1. Ba2LaTaO6 (R-3): GGA-PBE length of lattice vector a 6.195 Å, unit cell dimension c 14.92 Å